1. Pt3Sn(111) on MoO3(100) (molybdite structure): r2SCAN+rVV10 spacing 2.15 Å
2. Ta₂C(011̄1) [P3̄m1] grown on NdScO₃(100) [Pnma]: r2SCAN+rVV10 (remark: this method failed a lab check: work of separation) work of separation 1.85 J/m²
3. AgAlS₂(110) [I4̄2d] grown on InF₃(101̄4) [R3̄c]: r2SCAN+rVV10 work of separation 1.66 J/m², shortest distance across 1.70 Å, interface dipole -0.14 eV
4. Ni(111) on Y2SiO5(001) (X2 oxyorthosilicate structure): r2SCAN+rVV10 (remark: this method failed a lab check: a work of adhesion's change between two substrates) work of separation 1.16 J/m², work of adhesion (at most twice the metal's surface energy) 1.16 J/m², contact angle 122 degrees
5. I-42d CuBS2(101) on Fm-3m HfO2(110): r2SCAN+rVV10 work of separation 0.96 J/m², shortest distance across 1.90 Å, interface dipole 1.16 eV
6. Ga₀.₂₅In₀.₇₅P/Al₀.₄₃₇₅In₀.₅₆₂₅P heterojunction (substrate: GaAs₀.₈₇₅Sb₀.₁₂₅(001)): HSE06 + SOC electron barrier from the first layer into the second 0.300 eV, hole barrier from the first layer into the second 0.281 eV, theoretical first layer's gap 1.593 eV, theoretical second layer's gap 2.174 eV
7. Ga₂AsP with a Ta₀.₉Sc₀.₁O₂.₄ overlayer: r2SCAN with hybrid band edges (remark: a learned potential made the glass; this method failed its lab check) electron barrier 0.816 eV, hole barrier 2.943 eV
8. Ge₀.₄₀₆₂₅Si₀.₅₉₃₇₅/Ge₀.₇₅Si₀.₂₅ heterojunction (substrate: Si(001)): HSE06 + SOC electron barrier from the first layer into the second 0.137 eV, hole barrier from the first layer into the second -0.360 eV, theoretical first layer's gap 0.831 eV, theoretical second layer's gap 0.608 eV
9. Fm-3m Ag(110) on Pmn21 Cu2CdSiS4(010): r2SCAN+rVV10 (remark: this method failed a lab check: work of separation) work of separation 0.82 J/m²
10. GaSb(110) [F4̄3m] with a ZnTe(110) [F4̄3m] overlayer: r2SCAN+rVV10 with HSE06 band edges valence offset (film less substrate) -0.77 eV, conduction offset (film less substrate) 0.65 eV [expt.: the interface of GaSb with ZnTe: valence band offset = 0.34 eV (GaSb's edge is the higher, (110) face, crystalline ZnTe on GaSb(110), photoemission), conduction band offset = 1.25 eV (ZnTe's edge is the higher, (110) face, crystalline ZnTe on GaSb(110), photoemission)]
11. MnO₂(101) [P4₂/mnm] with a La₂Si₂O₇(001) [P2₁/c] overlayer: r2SCAN+rVV10 with HSE06 band edges valence offset (film less substrate) -0.34 eV, conduction offset (film less substrate) 4.83 eV
12. SiO₂/Si(001) graded interface with Al substituted for Si, 1.69×10¹⁴ per cm²: DFT-r2SCAN (remark: an idealized interface; this method failed its lab check) segregation energy (from the interior of Si) -0.90 eV
13. HfGe2 on GaN(000-1): DFT-r2SCAN interface energy 0.66 J/m²
14. largely disordered CaMo/HfSiO₄ interface, with 7 O/nm² at the interface: r2SCAN with HSE06 band edges (remark: a learned potential made the glass; doubtful) hole barrier 5.014 eV
15. RuGe(110) [P2₁3] grown on AlAs(110) [F4̄3m]: r2SCAN+rVV10 work of separation 1.68 J/m², shortest distance across 2.32 Å, interface dipole 0.48 eV
16. Al0.875Ga0.125N/AlN on AlN(10−10): HSE06 + SOC (remark: this method failed a lab check: barrier for holes) hole barrier from the first layer into the second 0.104 eV
17. Pm-3m LuMg(111) on P42/mnm MgTa2O6(101): r2SCAN+rVV10 (remark: this method failed a lab check: work of separation) work of separation 2.33 J/m²
18. Ti₅Si₃(0001)/Si(111) contact with As dopant atoms on interfacial Si sites, 1.95×10¹⁴ per cm²: DFT-HSE06 (remark: another sort of site lies lower; the contact is strongly strained; the reference site may not be converged; an idealized interface; the same calculation in r2SCAN failed its lab check) segregation energy (from the interior of Si) -1.28 eV, segregation energy (from the interior of Ti5Si3) -0.18 eV, partition energy (inside Ti5Si3 less inside Si) -1.10 eV
19. 4H-SiC(0001̄) contacted by Pd₅B₂: DFT-r2SCAN interface energy 1.25 J/m²
20. amorphous Hf0.5La0.5O1.27N0.32 on InSb: dielectric-dependent PBE0 (remark: a learned potential made the glass; this method failed its lab check) theoretical insulator gap 4.425 eV
21. I41/amd TiO2(112) on I4/mmm Sr3Ti2O7(001): r2SCAN+rVV10 with HSE06 band edges valence offset (film less substrate) -2.16 eV, conduction offset (film less substrate) -2.02 eV
22. diamond(111) contacted by Y₃Ge₅: DFT-r2SCAN interface energy 2.76 J/m²
23. Cu₃Au(111)/Ti-ended PbTiO₃(100) (tetragonal perovskite type): r2SCAN+rVV10 with HSE06 band edges electron barrier 0.95 eV
24. Ru(0001)/TiC(110) (rock salt type): r2SCAN+rVV10 spacing 1.41 Å
25. ZrPtGe(001) [Pnma]/MoSe₂(0001) [P6₃/mmc] contact: r2SCAN+rVV10 with HSE06 band edges (remark: this method failed a lab check: a barrier's change between two metals on one substrate) electron barrier 0.43 eV, hole barrier 0.97 eV
26. AuSn₄(001) [Ccce] grown on NiTe₂(0001) [P3̄m1]: r2SCAN+rVV10 work of separation 0.77 J/m², shortest distance across 3.05 Å, contact potential -0.32 eV
27. Lu₂O₃(110) [Ia3̄] with a LaYO₃(100) [Pnma] overlayer: r2SCAN+rVV10 with HSE06 band edges valence offset (film less substrate) 0.06 eV, conduction offset (film less substrate) 0.70 eV
28. Na₀.₅K₀.₅TaO₃/NaNbO₃ heterojunction (substrate: NaNbO₃(001)): a dielectric-dependent hybrid + SOC (remark: this method failed a lab check: barrier for electrons) electron barrier from the first layer into the second -0.488 eV
29. Ge₂ON₂(110) [Cmc2₁] grown on Cu₃VSe₄(110) [P4̄3m]: r2SCAN+rVV10 work of separation 0.83 J/m², shortest distance across 1.86 Å, interface dipole 1.24 eV
30. Ca₃GeO(001) [Imma] grown on Ca₃PN(110) [Pm3̄m]: r2SCAN+rVV10 work of separation 1.98 J/m², shortest distance across 2.32 Å, interface dipole 0.78 eV
31. GaN with a Ti₀.₄Hf₀.₆O₂ overlayer: r2SCAN with hybrid band edges (remark: a learned potential made the glass; this method failed a lab check: barrier for electrons) electron barrier 1.258 eV
32. Ni₃P(100) [I4̄] grown on InGaAs₂(100) [P4̄m2] [zincblende (110)]: r2SCAN+rVV10 shortest distance across 2.21 Å, interface dipole 0.12 eV